First-principles data

Within optB88-vdW//rev-vdW-DF2, the reaction Cu(P(CH3)3)(acac)* + H* → Cu(P(CH3)3)* + Hacac* on Cu(111) (Hacac: acetylacetone (enol), acac: acetylacetonate) (remark: this method puts whole depositions too far uphill) is found to have a reaction energy (each species adsorbed separately) of 0.27 eV. A C atom (bonded to 3 C and Ru; one of 3 alike) of intact adsorbed (2,4-dimethylpentadienyl)(ethylcyclopentadienyl)ruthenium on hydroxylated ($\bar{1}$11) surface of monoclinic HfO$_{2}$ with 2.3 terminal and 2.3 bridging OH groups per nm² (θ = 0.76 nm⁻²) was studied in PBEsol ΔSCF on r2SCAN+rVV10 geometries (remark: its lab check passed, but had no case like this), where its core-level C 1s binding energy (from the vacuum level of the adsorbate-free surface, calibrated to one measured line) equals 290.27 eV. gaseous AsH2Cl (name: chloroarsine) was studied in binary-encounter-Bethe (BEB) theory on Hartree-Fock orbitals with an ωB97M-V threshold (remark: not checked against measurements), where its total electron-impact ionization cross section at 100 eV equals 7.31 Å², its total electron-impact ionization cross section at 200 eV equals 5.48 Å², its total electron-impact ionization cross section at 500 eV equals 3.07 Å² and its total electron-impact ionization cross section at 1000 eV equals 1.82 Å². Within r2SCAN+rVV10, (Sc, Mo) co-doped monoclinic ZrO$_{2}$ (P21/c) with 6.25% Sc and 3.12% Mo on the cation sites (relaxed lattice parameters and positions (zero stress), one Zr$_{29}$Sc$_{2}$MoO$_{64}$ SQS, no configurational averaging) is found to have a mean static permittivity (at fixed strain) of 20.4, a lowest principal static permittivity (at fixed strain) of 16.3, a middle principal static permittivity (at fixed strain) of 21.4 and a highest principal static permittivity (at fixed strain) of 23.4.